methylated amorphous SiO2 (a model of SiOCH), with 2.8 Si-CH3 and 1.4 OH per nm², reaction O-H* + PH2(tBu) → O-PH(tBu)* + H2 (PH2(tBu) = (tert-butyl)phosphine), 1.45 nm² cell
functional: r²SCAN+rVV10
remark: not checked against measurements; one patch of a glass that a learned potential made; the slab may have a lower form
energy change of reaction from isolated reactants to adsorbed products: -0.27 eV
energy of the separated products relative to the separated reactants: -0.23 eV
desorption energy E_des of the gas-phase product: 0.03 eV

strained Si(001)-2x1:H (−1.5% in-plane, negative for compression), reaction Si3H8(g) + H* → SiH3* + Si2H6(g) (exchange with a surface group; the molecule's Si atom gives one of its own H atoms to the leaving group, and takes the surface's) at a surface Si atom, A = 2.29 nm² per surface cell
functional: rev-vdW-DF2//r²SCAN+rVV10
remark: not checked against measurements
E_ads before reaction (negative = bound): -0.43 eV
overall reaction energy, from separated reactants to separated products: -0.26 eV
reaction energy from separated reactants to adsorbed products, before desorption: -0.56 eV
desorption energy E_des (gaseous product): 0.31 eV

monoclinic (P21/c) HfO2 where La and Gd occupy 6.25% and 6.25% of the cation sites and compensating vacancies occupy 3.12% of the O sites, 0 GPa, Hf28La2Gd2O62 quasirandom supercell, single configuration
functional: LDA
remark: not checked against measurements
ΔE vs. Pca2_1: -11.0 meV per formula unit

CuAl2 in #140, vacancy-assisted Mg migration, on the Al sublattice, in a pair with one Al vacancy
functional: RPBE on r²SCAN geometries
remark: the same calculation in r2SCAN missed its lab check; an upper bound
diffusion activation energy at constant vacancy concentration: 0.47 eV

TiO2 in the rutile structure with Ti partially replaced by Lu and Ta (1 and 1, respectively, in 8 formula units), lowest-energy config. found, stress = 0, SG Cm, ideal rutile axes, a ≤ b
functional: r²SCAN+rVV10
remark: not checked against measurements
lattice constant a: 4.663 Å
b-axis length: 4.663 Å
c-axis length: 3.020 Å
formula-unit volume: 32.82 Å3
largest deviation of α, β or γ from 90°: 1.2 deg

F⁻ + TaHF⁺ ion-pair channel of gas-phase TaHF2 under electron impact
functional: r²SCAN-D4//ωB97X-D3(BJ)
remark: not checked against measurements; a ground state's spin is unsure
thermochemical threshold E_th(0 K): 11.26 eV

OsSi in Pm-3m, interstitial Os
functional: PBEsol + defect scattering theory
remark: not checked against measurements; a host atom left its site as it relaxed; spin-orbit coupling would change it
residual resistivity increase per at.% of defects, dilute limit: 38.8 μΩ cm per at.%

In-Ga-Zn oxide (amorphous, 2:3:1 metal atomic ratio), Ga atom (bonded to 5 O; 2.93 Å from the defect) at an O vacancy holding two H (charge 0; as two H on metals; the missing O was bonded to 2 In, 1 Ga and 1 Zn; nearest metals In at 1.8 Å, Ga at 2.1 Å, Zn at 2.4 Å, In at 2.4 Å and In at 3.4 Å)
functional: r2SCAN
remark: not checked against measurements; a learned potential made the glass; with the core hole its sign may differ
Ga 1s BE shift (initial state only) vs. mean Ga BE of the defect-free film: 0.27 eV
Ga 1s binding energy shift without final-state effects, relative to the same atom in the absence of the defect: -0.04 eV

gaseous AlMe2(NCO), name: (isocyanato)dimethylaluminium
functional: binary-encounter-Bethe (BEB) theory on Hartree-Fock orbitals with an ωB97M-V threshold
remark: not checked against measurements
⟨σ_ion v⟩ for Maxwellian electrons at kT_e = 2 eV: 2e-16 m³/s
⟨σ_ion v⟩ for Maxwellian electrons at kT_e = 3 eV: 1.9e-15 m³/s
⟨σ_ion v⟩ for Maxwellian electrons at kT_e = 5 eV: 1.4e-14 m³/s
⟨σ_ion v⟩ for Maxwellian electrons at kT_e = 10 eV: 7.9e-14 m³/s

amorphous In-Zn oxide (In:Zn = 1:1), H atom (neighbours Zn at 1.70 Å (which has 5 O), In at 2.07 Å (4 O), In at 2.43 Å (5 O); nearest O at 2.40 and 2.41 Å) with the most spin in its sphere at interstitial H (charge 0; as H on metal; nearest metals Zn at 1.7 Å, In at 2.1 Å, In at 2.4 Å, In at 3.0 Å and In at 3.3 Å)
functional: HSE06 on r²SCAN geometries
remark: a learned potential made the glass; the structure isn't a minimum in HSE06; this form is never the stable one in HSE06
isotropic hyperfine coupling a_iso(¹H): 734 MHz
smallest-magnitude eigenvalue of the ¹H hyperfine matrix: 730 MHz
principal ¹H hyperfine coupling constant of intermediate magnitude: 735 MHz
¹H hyperfine coupling tensor principal component (largest in magnitude): 738 MHz

polar orthorhombic Hf0.5Zr0.5O2 (space group 29) with cation-site Sc at 6.25% and compensating O vacancies on 1.56% of the O sublattice, (111) film, +3% epitaxial strain, one Hf15Zr15Sc2O63 SQS supercell
functional: LDA
remark: not checked against measurements
calculated bandgap energy (counting any defect levels): 3.55 eV

the reactant complex of the gas-phase reaction Al(CH3CH(CH3)O)(CH3)2 + Si(OH)(CH3)(OSiH3)2 → Al(OSi(CH3)(OSiH3)2)(CH3CH(CH3)O)(CH3) + CH4, singlet; second reactant: a molecular model of a silanol beside a methyl; surface modeled: a low-k organosilicate
functional: ωB97X-D3(BJ)
r(Al–C) of the scissile bond: 1.97 Å
Mayer bond order for the aluminum–carbon bond that undergoes cleavage in the reaction: 1.12
r(H–O) of the scissile bond: 0.96 Å
Mayer bond order for the hydrogen–oxygen bond that undergoes cleavage in the reaction: 0.89
Al–O separation for the bond created by the reaction: 1.96 Å
Mayer bond index of the Al-O bond that the reaction creates: 0.51

ZrBr4 in #13
functional: rev-vdW-DF2
remark: not checked against measurements; has imaginary modes
harmonic formation free energy at 200 °C relative to solid Zr and gaseous Br2 at 1 bar: -1.348 eV per atom
harmonic formation free energy at 300 °C relative to solid Zr and gaseous Br2 at 1 bar: -1.288 eV per atom
harmonic formation free energy at 400 °C relative to solid Zr and gaseous Br2 at 1 bar: -1.229 eV per atom

the gas-phase oxidative addition CuCl + N2H4 → Cu(NH2)2Cl
functional: ωB97X-D3(BJ)
remark: spin-contaminated
r(N···N) in the product, broken bond: 3.54 Å
Mayer BO of the ruptured N-N bond at the product geometry: 0.05
Cu-N distance (shorter new bond in the product): 1.80 Å
Cu-N Mayer bond order (shorter new bond in the product): 1.06
Cu-N distance (longer new bond in the product): 1.92 Å
Cu-N Mayer bond order (longer new bond in the product): 0.59

tetragonal P42/nmc ZrO2 with B substituting 6.25% of the cation sites and charge-compensating vacancies on 1.56% of the O sites, 0 GPa, Zr30B2O63 quasirandom supercell, single configuration
functional: r²SCAN+rVV10
remark: the tetragonal cell is distorted, and is tetragonal only on average
volume per cation site: 33.57 Å3

reaction SiH2N(C(CH3)(NCH(CH3)2))(CH(CH3)2)* → SiHN(C(CH3)(NCH(CH3)2))(CH(CH3)2)* + H* on Ni/Si-terminated NiSi(010) (axes b < a < c)
functional: harmonic transition-state theory on RPBE//rev-vdW-DF2
decadic logarithm of the forward rate coefficient in s⁻¹ at 200 °C: 8.1
decadic logarithm of the forward rate coefficient in s⁻¹ at 300 °C: 9.0
decadic logarithm of the forward rate coefficient in s⁻¹ at 400 °C: 9.7
log10 of the reverse rate coefficient in s⁻¹ per surface site at 300 °C, for unit coverages of the reacting species: 8.6

amorphous-state AlF3, ligand transfer F* + AlCl(CH3)2 → CH3* + AlFCl(CH3), which hands CH3 to a top Al atom (originally bonded to 5 F), surface area of 1.39 nm² per cell
functional: rev-vdW-DF2//r²SCAN+rVV10
remark: not checked against measurements; one site of one small amorphous model
E_ads before reaction (negative = bound): -1.84 eV
net reaction energy including product desorption, relative to the separated reactants: -0.12 eV
reaction energy from the separated reactants to the adsorbed products, before desorption: -1.64 eV
desorption energy of the product molecule: 1.52 eV

adsorbed ethanol on the bare (111) surface of palladium, 0.95 intact molecules per nm²
functional: r²SCAN+rVV10
deformation energy of the surface: 0.01 eV
adsorbate distortion energy: 0.02 eV
adsorbate-surface interaction energy E_int at the adsorbed geometry: -0.87 eV
ΔE_c,nl on adsorption (nonlocal dispersion term): -0.32 eV

bare CoSi2(111) slab whose topmost trilayer is Si–Co–Si, surface Co atom (bonded to 7 Si, and to Si of the adsorbate; 0.4 Å below the adsorbate-free surface's top heavy atom) beside reacted SiH(NMe2)3 (split into C6H18N3Si (on Co and Si) and H (on Co)), at a coverage of 0.91/nm²
functional: PBEsol ΔSCF on r²SCAN+rVV10 geometries
remark: its lab check passed, but had no case like this; its calibration, in a metal, may not carry over; other products may be lower
Co 2p3/2 core-level binding energy relative to E_F (calibrated against one experimental peak): 778.88 eV

H-transfer step from adsorbed CH3N to the Ir(111) surface, CH3N* → CH2N* + H*
functional: optB88-vdW//rev-vdW-DF2
remark: the same calculation in rev-vdW-DF2 missed its lab check
E_a from the adsorbed reactant: 1.12 eV

bare W(100) surface, one impact of a neutral 15 eV He atom, incident along the normal, on a line that passes 0.55 Å from W at the top and 1.49 Å from W 1.5 Å below the top, slab at 0 K
functional: r²SCAN molecular dynamics
remark: one trajectory, not a mean
deepest penetration of the helium projectile beneath the uppermost slab atom (negative if it stays above that atom): -0.92 Å
projectile–W distance of closest approach: 1.14 Å
largest recoil energy imparted to any one tungsten atom of the target: 0.80 eV

InGaZnO4 in P2/m, Li on Zn's site next to a vacancy of In, with its cations ordered, on the In site with 6 O neighbours at a mean 2.19 Å, net spin 2 μB at charge -2 and 1 μB at charge -3
functional: r2SCAN
remark: one charge is never the lowest (negative U); the pair isn't bound at some charges; such values missed their lab check
accepting-mode phonon energy ħΩ for charge state -2, along the -2/-3 configuration coordinate: 21 meV
Franck–Condon relaxation energy in charge state -3 after a vertical transition from charge state -2: 0.51 eV
Huang–Rhys factor S for relaxation in charge state -3 from the geometry of charge state -2: 11
accepting-mode phonon energy ħΩ for charge state -3, along the -2/-3 configuration coordinate: 34 meV
free-to-bound emission linewidth at 0 K (electron capture in charge state -2): 0.41 eV

an O vacancy near the interface of SiO2 on Si(110), 5.5 Å into the amorphous SiO2 from interface 2, at a site bonded to 2 Si
functional: HSE06
remark: one site in one model
net spin moment, q = 0: 0.00 μ_B
smallest Si-Si interatomic distance across the vacant site (charge state 0): 2.55 Å

amorphous Al2O3 surface at a coverage of 7.2 F atoms per nm², surface O atom (bonded to 2 Al, and to B of the adsorbate; 0.3 Å below the adsorbate-free surface's top heavy atom) beside intact adsorbed BCl3, at a coverage of 0.90/nm²
functional: r²SCAN+rVV10
remark: one small patch, and a learned potential made the glass; the surface is metastable, as it has a lower form; partly dissociated, with a bond stretched by over 18%; at best metastable, as a reacted form is lower; a bond of the surface opens
shortest O–Al bond length: 1.84 Å
longest O–Al bond length: 1.92 Å
surface–adsorbate O–B bond length: 1.41 Å

gaseous MoCl4I, name: tetrachloroiodomolybdenum
functional: ωB97M-V//ωB97X-D3(BJ)
remark: not checked against measurements; probably a little low, as the bonds to iodine come out too short
E(neutral) − E(anion) with both at the neutral equilibrium geometry: 3.98 eV
vertical detachment energy (VDE) of the anion: 4.53 eV

In-Ga-Zn oxide (amorphous, 4:1:1 metal atomic ratio), O atom (bonded to 2 In and 1 Ga; to 3 In and 1 Ga without the defect; 2.61 Å from the defect) at interstitial H (charge -1; as H on metal; nearest metals Zn at 1.7 Å, In at 2.1 Å, Ga at 2.2 Å, In at 3.2 Å and In at 3.7 Å)
functional: LAK on r²SCAN geometries
remark: such values missed their lab check; a learned potential made the glass; usually not the lowest form at this charge; includes a lasting rearrangement of the glass; the sign means little, as η is near 1
C_Q (e²qQ/h) of ¹⁷O: -4.34 MHz

an isolated pair of neutral Mg and Re atoms, lowest electronic state found, classical scattering by the repulsive part of the potential, Re striking Mg at rest, by laboratory energy
functional: scalar-relativistic r²SCAN
remark: not checked against measurements
−(1/N)(dE/dx)_n at E = 866 eV: 676 eV Å²
−(1/N)(dE/dx)_n at E = 2598 eV: 1210 eV Å²
−(1/N)(dE/dx)_n at E = 8661 eV: 2050 eV Å²
−(1/N)(dE/dx)_n at E = 25984 eV: 3110 eV Å²

gas-phase ion-pair formation e⁻ + AsMe → As⁻ + CH3⁺ + e⁻
functional: B2GP-PLYP-D3(BJ)//ωB97X-D3(BJ)
remark: not checked against measurements
thermochemical threshold E_th(0 K): 11.37 eV

hcp Ru(0001) / Al2Mo-terminated R-3c Al5Mo(0001) junction, listed bottom to top, 3:1 surface-cell match, strain ≤ 2.3%, close-packed rows parallel
functional: RPBE
remark: the same calculation in r2SCAN missed its lab check; an idealized interface
W_ad of the Ru/Al5Mo interface with Ru below: 4.07 J/m2

pristine RuAl(110), C atom (bonded to 2 H and C, and to 2 Ru of the surface) of intact adsorbed C2H4, at a coverage of 1.00/nm²
functional: r²SCAN ΔSCF on r²SCAN+rVV10 geometries
remark: its lab check passed, but had no case like this
C 1s core-level binding energy relative to E_F (calibrated against one experimental peak): 284.46 eV

O vacancy in a-Ga2O3, average over sites
functional: HISS + transition-state theory with r²SCAN prefactors
remark: a learned potential made the glass; not checked against measurements; in r2SCAN it would probably ionise first at most sites; a larger cell would probably lower r2SCAN's barrier at most sites
log₁₀ Γ_v (Γ_v in s⁻¹), minimum-barrier vacancy hop, charge 0, T = 100 °C: -16.7
log₁₀ Γ_v (Γ_v in s⁻¹), minimum-barrier vacancy hop, charge 0, T = 250 °C: -8.0
log₁₀ Γ_v (Γ_v in s⁻¹), minimum-barrier vacancy hop, charge 0, T = 400 °C: -3.1

In-Ga-Zn oxide (amorphous, 5:1:3 metal atomic ratio), Zn atom (bonded to 4 O at 1.93 to 2.04 Å) (the lower in coupling of 2 such), pristine structure from quench run 3
functional: r2SCAN
remark: such values missed their lab check; a learned potential made the glass
C_Q(⁶⁷Zn): -12.3 MHz
asymmetry parameter of the nuclear quadrupole interaction: 0.84